Calculated properties

a-SiO$_{2}$ (4.1 OH/nm²), reaction O-H* + HfCp2Me2 → O-Hf(C5H5)2Me* + CH4 (HfCp2Me2 = bis(cyclopentadienyl)dimethylhafnium) at a full inhibitor layer of bis(dimethylamino)dimethylsilane (bound by SiMe2(NMe2)2 + H* → SiC4H12N* + C2H7N; 2.1 per nm²), 1.45 nm² cell, gas at 10 Pa | transition-state theory on rev-vdW-DF2//r2SCAN+rVV10 (remark: not checked against measurements; one patch of a glass that a learned potential made; the slab has a lower form; with estimated vibrations) | log10 of the net rate per site in s⁻¹, ignoring competing reactions (150 °C) -13.3 | log10 of the net rate per site in s⁻¹, ignoring competing reactions (250 °C) -11.2 | log10 of the net rate per site in s⁻¹, ignoring competing reactions (350 °C) -9.8